{"formula": "NbPt", "case": "(100) film, about 9 Å thick, with V for the outermost Nb", "xc": "HSE06", "theoretical energy gap [eV]": 0.0}
{"formula": "BaRhCu₂", "sg": "R3m", "case": "strontium substitutional on barium (Sr_Ba), substitution level 1/8", "xc": "vdW-DF3-opt2", "remark": "doubtful: it includes the strain energy of another functional's geometry", "substitutional energy [eV]": 0.0}